Simulation summary

r2SCAN + T-matrix and Boltzmann transport gives interstitial As in diamond-cubic Ge [Fd-3m] (charge -1, no free-carrier scattering, 1e20 defects/cm³) (remark: this method missed its lab check on dopants that give free carriers; rough, as an atom is too loosely held to be harmonic) a mean inverse phonon lifetime at 0.5 THz from defect-induced force-constant changes alone of 0.11 ns⁻¹, a mean inverse phonon lifetime at 1 THz from defect-induced force-constant changes alone of 4.4 ns⁻¹, a mean inverse phonon lifetime at 1.5 THz from defect-induced force-constant changes alone of 23 ns⁻¹, a mean inverse phonon lifetime at 2 THz from defect-induced force-constant changes alone of 94 ns⁻¹, a mean inverse phonon lifetime at 3 THz from defect-induced force-constant changes alone of 87 ns⁻¹ and a mean inverse phonon lifetime at 4 THz from defect-induced force-constant changes alone of 45 ns⁻¹.
HSE06 on r2SCAN geometries gives an O atom (bonded to 3 In and 1 Zn at 2.01 to 2.23 Å) in amorphous In-Ga-Zn oxide (In:Ga:Zn = 2:1:1) (defect-free, quenched sample 7) (remark: such values missed their lab check; a learned potential made the glass) a ¹⁷O C_Q of -1.79 MHz.